Computed values

Q: What does r2SCAN on PBEsol geometries give for random substitution of silicon by germanium in cubic cobalt disilicide [Fm3̄m, cubic] (12.1 per 100 lattice sites, or 18% of the Si sites)?
A: The N(EF) is 0.31 states/(eV atom).

Q: What does PBEsol on rescaled r2SCAN geometries give for a free-standing [001] NW (diameter 0.64 nm) of orthorhombic dinickel silicide [Pnma, orthorhombic] (21 atoms per repeat, as Ni14Si7)?
A: The N(EF) is 0.520 states/(eV atom).